S substituting for Rh at the Σ3 (111)[1-10] symmetric tilt grain boundary in CsCl-type RhAl, substituting on the most open Rh site, one solute atom per 0.61 nm² by r2SCAN (remark: not checked against measurements; the solute relaxes over 1 Å off that site) -> segregation energy from a substitutional site in bulk RhAl (negative if bound) -1.51 eV
Mo substituting for Rh at the coincidence interface of RhAl(110) with O-terminated α-quartz SiO2(0001), one solute atom per 1.25 nm², matched at 10:6 surface cells, rotated by 0°, SiO2 strained by 0.9% and -1.1% by RPBE (remark: not checked against measurements; an idealized interface, with no sites tried inside the SiO2; the partner has distorted) -> segregation energy from a substitutional site in bulk RhAl (negative if bound) (most stable site) -1.62 eV